Calculated properties

1. WZ AlAs, substitutional Ge impurity at the Al site, 1 in 24: r2SCAN0 calculated largest energy gap near the Fermi level 1.458 eV, calculated HOMO-LUMO energy gap ΔE_HL 1.067 eV, largest on-site spin moment 0.122 Bohr magnetons [experimental value: undoped AlAs (F-43m): band gap = 2.16 eV (298 K)]
2. LiAlS2 (R3m), (11-20) surface, 11.3 Å film: DFT-PBEsol ionization potential (IP) 5.94 eV
3. Cd3ZnSe3Te (P3m1), Bi substituting for Te, 1 in 4: revPBE (remark: doubtful: it includes the strain energy of another functional's geometry) energy of substitution 1.96 eV
4. MnP-type NiSi, (100)-oriented surface, 7.6 Å film: DFT (LDA) ⟨d_NN⟩ 2.247 Å, slab thickness between the outermost nuclei 6.596 Å, minimum interatomic distance 2.213 Å